Computed values

## monoclinic ZrHfMg<sub>4</sub>O<sub>8</sub> (space group C2/m), in the unit cell of Mg<sub>4</sub>HfTiO<sub>8</sub>
GGA-PBE results
calculated smallest direct gap: 3.911 eV

## hexagonal CuAg<sub>2</sub>Co (space group P-6m2), ε<sub>biax</sub> = -0.5% in the (0001) plane
r²SCAN results
net moment: 0.51 μB per atom

## triclinic HFeO<sub>2</sub> (space group P-1), P = 2 GPa
revTPSS results
remark: doubtful: the cell isn't fully relaxed
mean electron mass: 4.92 electron masses

## trigonal AlInN<sub>2</sub> (space group P3m1)
PET-OMat-S (machine-learned potential) results
elastic constant C44: 69.16 GPa

## hexagonal BaLiAs (space group P-6m2)
LDA results
volume: 25.5 Å³ per atom

## trigonal MgGeZn<sub>2</sub>O<sub>4</sub> (space group P3m1), in the unit cell of MgCdZn<sub>2</sub>O<sub>4</sub>
GGA-PBE results
calculated band gap: 0.90 eV

## Ge4SSeTe2 (space group #6)
r²SCAN+rVV10 results
volume: 25.4 Å³ per atom

## tetragonal Ni<sub>2</sub>Pt (space group I4/mmm)
EAM (force field) results
lowest optical phonon at the zone centre (negative if imaginary): 125.5 cm⁻¹

## pyrite-type platinum diphosphide, ε<sub>biax</sub> = +1.5% in the (001) plane
r²SCAN results
energy relative to the unstrained cell: 10.06 meV/atom
mean in-plane stress, positive in tension: 6.767 GPa

## 3C-carborundum (space group F-43m), ε<sub>biax</sub> = +2% in the (001) plane
Tersoff (force field) results
lowest optical phonon at the zone centre (negative if imaginary): 932.5 cm⁻¹

## YSc2In3N6 (space group Cm), -2.4% biaxial strain in the (001) plane
GGA-PBE results
volume: 12.5 Å³ per atom

## monoclinic AlCuLa<sub>4</sub>O<sub>8</sub> (space group C2/m), ε<sub>biax</sub> = -1.2% in the (010) plane
PBE+U results
calculated smallest direct gap: 0.837 eV

## diantimony triselenide, sheet
HSE06@PBE results
ionization potential: 5.37 eV

## monoclinic TiGdO<sub>3</sub>Cl (space group C2/m)
PBE+U results
lattice constant a: 9.871 Å
lattice constant b: 3.947 Å
lattice constant c: 10.08 Å
β of the conventional cell: 106.3 °

## rhombohedral AlBiSe<sub>3</sub> (space group R3c)
MACE-MPA-0 (machine-learned potential) results
bulk modulus: 45 GPa

## orthorhombic Ti<sub>2</sub>Mn<sub>2</sub>FeO<sub>8</sub> (space group Cmce)
r²SCAN results
net moment: 0.31 μB per atom

## orthorhombic TiZrSi<sub>2</sub> (space group Pmc2<sub>1</sub>), ε<sub>biax</sub> = -2.4% in the (001) plane
GGA-PBEsol results
density of states within about 0.2 eV of the Fermi level: 0.301 states/eV per atom
energy relative to the unstrained cell: 17.06 meV/atom
mean in-plane stress, positive in tension: -7.100 GPa

## monoclinic W<sub>4</sub>Se<sub>7</sub>Te (space group Cm)
PET-OMat-S+D3(BJ) (machine-learned potential) results
lowest optical phonon at the zone centre (negative if imaginary): 21.15 cm⁻¹

## Sb2STe2, sheet, +2.4% biaxial strain in its plane
GLLB-SC results
mean electron mass: 0.18 electron masses

## monoclinic TiZrHf<sub>2</sub>N<sub>4</sub> (space group Cm), ε<sub>biax</sub> = +1.5% in the (001) plane
LDA results
volume: 11.0 Å³ per atom

## orthorhombic WSnO<sub>5</sub> (space group Pmma), ε<sub>biax</sub> = -0.8% in the (001) plane
rev-vdW-DF2 results
longest distance from O to its first shell of neighbours: 2.168 Å
strain normal to the (001) plane: 1.871 %

## trigonal ZnCd<sub>2</sub>S<sub>3</sub> (space group P3m1), in the unit cell of Cd<sub>2</sub>ZnSe<sub>3</sub>
Stillinger-Weber (force field) results
elastic constant C44: 31.72 GPa
Poisson's ratio (Hill average): 0.205
longitudinal speed of sound in a polycrystal: 4.834 km/s
transverse speed of sound in a polycrystal: 2.943 km/s
elastic Debye temperature: 327.2 K

## rhombohedral Al<sub>2</sub>Ga<sub>5</sub>P<sub>2</sub>As<sub>5</sub> (space group R3m), under uniaxial strain of +3% in the [1-100] direction, other dimensions fixed
PET-MAD-S 1.6+D3(BJ) (machine-learned potential) results
energy relative to the unstrained cell: 7.815 meV/atom
uniaxial stress, positive in tension: 3.793 GPa

## trigonal InScN<sub>2</sub> (space group P3m1)
GGA-PBEsol results
remark: without LO-TO splitting
top optical phonon: 560 cm⁻¹

## rhombohedral Ti<sub>3</sub>Zr<sub>2</sub>Hf<sub>2</sub>N<sub>7</sub> (space group R3m)
GGA-PBEsol results
remark: doubtful: it includes the strain energy of another functional's geometry
energy of formation: -2.13 eV per atom

## cubic LaCuK<sub>2</sub>Cl<sub>6</sub> (space group Fm-3m), P = 6 GPa
PBEsol+D3(BJ) results
calculated smallest direct gap: 2.756 eV

## hexagonal ReTiGe (space group P-62m)
r²SCAN results
energy of formation: -0.53 eV per atom

## rhombohedral MoWS<sub>4</sub> (space group R3m)
PBE+D3(BJ) results
lattice constant a: 3.155 Å
lattice constant c: 36.07 Å
density: 6.539 g/cm³
mean distance to the nearest neighbour: 2.403 Å
shortest distance from S to its first shell of neighbours: 2.399 Å
longest distance from S to its first shell of neighbours: 2.407 Å

## alpha-caesium lead bromide, [110], [001] shear strain component = +1.8%
PBE+D3 results
energy relative to the unstrained cell: 0.285 meV/atom
shear stress: 0.121 GPa

## In<sub>2</sub>SeS, sheet, -1% in-plane biaxial strain
LAK results
remark: doubtful
electron affinity: 4.24 eV

## rhombohedral FeAuOS (space group R3m)
rev-vdW-DF2 results
net moment: 0.50 μB per atom

## In3GaSe4, sheet, +4.8% uniaxial strain in its plane, at right angles to a shortest lattice vector
GGA-PBE results
mean electron mass: 0.17 electron masses